[rev-vdW-DF2] clean copper (100) surface, ordered monolayer of the carboxylic acid C13H23F3O2 (R-COOH → RCOO* + ½ H2, R = 12,12,12-trifluorododecyl), 4.51 molecules per nm², 2 per cell (remark: this kind of calculation missed its lab check; such tilts were far too large): mean polar angle of the tail axes w.r.t. the surface normal = 34 deg
[rev-vdW-DF2] (0001)-oriented α-Al₂O₃ with a hydroxylated surface (15.3 bridging OH sites/nm²), ordered monolayer of the aminosilane C15H35NOSi (O-H* + R-SiMe2(NMe2) → O-SiMe2R* + HNMe2, R = 11-hydroxyundecyl), 3.41 molecules per nm², 2 per cell (remark: this kind of calculation missed its lab check; such tilts were far too large): mean polar angle of the tail axes w.r.t. the surface normal = 51 deg